Within r²SCAN, monoclinic Ba-Sn compound Ba5Sn4 [#12] is found to have an imaginary dielectric function ε2 (interband only) at 0.5 eV of 9.7, an imaginary dielectric function ε2 (interband only) at 0.75 eV of 6.3, an imaginary dielectric function ε2 (interband only) at 1 eV of 11, an imaginary dielectric function ε2 (interband only) at 1.25 eV of 13, an imaginary dielectric function ε2 (interband only) at 1.5 eV of 15 and an imaginary dielectric function ε2 (interband only) at 2 eV of 13.

Within r²SCAN, orthorhombic Mg-Rh-Cu-In compound MgRhCuIn [#47] is found to have an imaginary dielectric function ε2 (interband only) at 3 eV of 12 and an imaginary dielectric function ε2 (interband only) at 5 eV of 7.2.

Within r²SCAN, orthorhombic Ga3Cu2NiZr2Sc [#38] is found to have an imaginary dielectric function ε2 (interband only) at 0.5 eV of 63, an imaginary dielectric function ε2 (interband only) at 0.75 eV of 36, an imaginary dielectric function ε2 (interband only) at 1 eV of 26, an imaginary dielectric function ε2 (interband only) at 1.25 eV of 27, an imaginary dielectric function ε2 (interband only) at 1.5 eV of 27 and an imaginary dielectric function ε2 (interband only) at 2 eV of 20.

tetragonal Mg-In-Sn compound Mg5InSn4 [#123] was studied in r²SCAN, where its imaginary dielectric function ε2 (interband only) at 3 eV equals 13 and its imaginary dielectric function ε2 (interband only) at 5 eV equals 1.8.

Within r²SCAN, tetragonal Y-Ti-Rh compound YTi2Rh3 [#123] is found to have an imaginary dielectric function ε2 (interband only) at 0.5 eV of 56, an imaginary dielectric function ε2 (interband only) at 0.75 eV of 49, an imaginary dielectric function ε2 (interband only) at 1 eV of 41, an imaginary dielectric function ε2 (interband only) at 1.25 eV of 31, an imaginary dielectric function ε2 (interband only) at 1.5 eV of 28 and an imaginary dielectric function ε2 (interband only) at 2 eV of 20.

cubic UBe13 (uranium beryllide) [#226] was studied in r²SCAN, where its imaginary dielectric function ε2 (interband only) at 3 eV equals 16 and its imaginary dielectric function ε2 (interband only) at 5 eV equals 11.

Within r²SCAN, orthorhombic Ag-Au-Bi compound Ag2AuBi [#63] is found to have an imaginary dielectric function ε2 (interband only) at 0.5 eV of 68, an imaginary dielectric function ε2 (interband only) at 0.75 eV of 58, an imaginary dielectric function ε2 (interband only) at 1 eV of 43, an imaginary dielectric function ε2 (interband only) at 1.25 eV of 39, an imaginary dielectric function ε2 (interband only) at 1.5 eV of 30 and an imaginary dielectric function ε2 (interband only) at 2 eV of 26.

Within r²SCAN, PuNi4Cd [F-43m] is found to have an imaginary dielectric function ε2 (interband only) at 3 eV of 12 and an imaginary dielectric function ε2 (interband only) at 5 eV of 8.4.

tetragonal Ti-Fe-Ir-Zn compound TiFeIr4Zn2 [#123] was studied in r²SCAN, where its imaginary dielectric function ε2 (interband only) at 0.5 eV equals 22, its imaginary dielectric function ε2 (interband only) at 0.75 eV equals 17, its imaginary dielectric function ε2 (interband only) at 1 eV equals 15, its imaginary dielectric function ε2 (interband only) at 1.25 eV equals 18, its imaginary dielectric function ε2 (interband only) at 1.5 eV equals 29 and its imaginary dielectric function ε2 (interband only) at 2 eV equals 31.

rhombohedral Zr-Ru-Ga compound ZrRu4Ga3 [#166] was studied in r²SCAN, where its imaginary dielectric function ε2 (interband only) at 3 eV equals 14 and its imaginary dielectric function ε2 (interband only) at 5 eV equals 11.

Within r²SCAN, cubic Li-Cd-Pb compound Li2CdPb [#225] is found to have an imaginary dielectric function ε2 (interband only) at 0.5 eV of 29, an imaginary dielectric function ε2 (interband only) at 0.75 eV of 3.8, an imaginary dielectric function ε2 (interband only) at 1 eV of 2.7, an imaginary dielectric function ε2 (interband only) at 1.25 eV of 19, an imaginary dielectric function ε2 (interband only) at 1.5 eV of 37 and an imaginary dielectric function ε2 (interband only) at 2 eV of 26.

cubic As5Se8 [#216] was studied in r2SCAN+rVV10, where its imaginary dielectric function ε2 (interband only) at 0.5 eV equals 0.01, its imaginary dielectric function ε2 (interband only) at 0.75 eV equals 1.3, its imaginary dielectric function ε2 (interband only) at 1 eV equals 11, its imaginary dielectric function ε2 (interband only) at 1.25 eV equals 7.4, its imaginary dielectric function ε2 (interband only) at 1.5 eV equals 11 and its imaginary dielectric function ε2 (interband only) at 2 eV equals 10.

Within r²SCAN, orthorhombic Ba-Cu-Zn compound Ba2Cu5Zn5 [#47] is found to have an imaginary dielectric function ε2 (interband only) at 3 eV of 7.6 and an imaginary dielectric function ε2 (interband only) at 5 eV of 4.2.

hexagonal holmium copper germanide (HoCuGe) [#194] was studied in r²SCAN, where its imaginary dielectric function ε2 (interband only) at 0.5 eV equals 8.0, its imaginary dielectric function ε2 (interband only) at 0.75 eV equals 6.6, its imaginary dielectric function ε2 (interband only) at 1 eV equals 44, its imaginary dielectric function ε2 (interband only) at 1.25 eV equals 42, its imaginary dielectric function ε2 (interband only) at 1.5 eV equals 23 and its imaginary dielectric function ε2 (interband only) at 2 eV equals 19.

Within r²SCAN, monoclinic Sc-Mg-Pd-Zn compound ScMg2Pd2Zn2 [#12] is found to have an imaginary dielectric function ε2 (interband only) at 3 eV of 11 and an imaginary dielectric function ε2 (interband only) at 5 eV of 7.4.

hexagonal Ca-Ru-Ga compound Ca2RuGa3 [#194] was studied in r²SCAN, where its imaginary dielectric function ε2 (interband only) at 3 eV equals 13 and its imaginary dielectric function ε2 (interband only) at 5 eV equals 7.0.

Within r²SCAN, cubic Ni-Cu-Zn-Ga compound NiCuZnGa [#216] is found to have an imaginary dielectric function ε2 (interband only) at 3 eV of 17 and an imaginary dielectric function ε2 (interband only) at 5 eV of 14.

Within r²SCAN, Mn5GaS8 [F-43m] is found to have an imaginary dielectric function ε2 (interband only) at 0.5 eV of 25, an imaginary dielectric function ε2 (interband only) at 0.75 eV of 22, an imaginary dielectric function ε2 (interband only) at 1 eV of 7.2, an imaginary dielectric function ε2 (interband only) at 1.25 eV of 1.8, an imaginary dielectric function ε2 (interband only) at 1.5 eV of 4.6 and an imaginary dielectric function ε2 (interband only) at 2 eV of 2.7.

Within r²SCAN, tetragonal TaGe2 (tantalum digermanide) [#129] is found to have an imaginary dielectric function ε2 (interband only) at 0.5 eV of 14, an imaginary dielectric function ε2 (interband only) at 0.75 eV of 12, an imaginary dielectric function ε2 (interband only) at 1 eV of 16, an imaginary dielectric function ε2 (interband only) at 1.25 eV of 17, an imaginary dielectric function ε2 (interband only) at 1.5 eV of 14 and an imaginary dielectric function ε2 (interband only) at 2 eV of 11.

Within r2SCAN+rVV10, cubic barium scandium hafnium sulfide (Ba2ScHfS6) [#225] is found to have an imaginary dielectric function ε2 (interband only) at 0.5 eV of 3.4, an imaginary dielectric function ε2 (interband only) at 0.75 eV of 0.75, an imaginary dielectric function ε2 (interband only) at 1 eV of 0.24, an imaginary dielectric function ε2 (interband only) at 1.25 eV of 0.08, an imaginary dielectric function ε2 (interband only) at 1.5 eV of 0.02 and an imaginary dielectric function ε2 (interband only) at 2 eV of 1.1.

Within r²SCAN, tetragonal Y-Pd-Ga compound YPd8Ga4 [#139] is found to have an imaginary dielectric function ε2 (interband only) at 3 eV of 11 and an imaginary dielectric function ε2 (interband only) at 5 eV of 5.1.

Sc3Rh2Ga3Ge [P-62m] was studied in r²SCAN, where its imaginary dielectric function ε2 (interband only) at 0.5 eV equals 33, its imaginary dielectric function ε2 (interband only) at 0.75 eV equals 29, its imaginary dielectric function ε2 (interband only) at 1 eV equals 35, its imaginary dielectric function ε2 (interband only) at 1.25 eV equals 35, its imaginary dielectric function ε2 (interband only) at 1.5 eV equals 28 and its imaginary dielectric function ε2 (interband only) at 2 eV equals 23.

Within r²SCAN, tetragonal strontium palladium silver germanide (Sr2Pd4AgGe3) [#115] is found to have an imaginary dielectric function ε2 (interband only) at 0.5 eV of 67, an imaginary dielectric function ε2 (interband only) at 0.75 eV of 45, an imaginary dielectric function ε2 (interband only) at 1 eV of 29, an imaginary dielectric function ε2 (interband only) at 1.25 eV of 20, an imaginary dielectric function ε2 (interband only) at 1.5 eV of 16 and an imaginary dielectric function ε2 (interband only) at 2 eV of 9.8.

Within r²SCAN, monoclinic Ca-Ir-In-Al compound Ca2Ir2In3Al [#8] is found to have an imaginary dielectric function ε2 (interband only) at 0.5 eV of 52, an imaginary dielectric function ε2 (interband only) at 0.75 eV of 34, an imaginary dielectric function ε2 (interband only) at 1 eV of 27, an imaginary dielectric function ε2 (interband only) at 1.25 eV of 22, an imaginary dielectric function ε2 (interband only) at 1.5 eV of 16 and an imaginary dielectric function ε2 (interband only) at 2 eV of 14.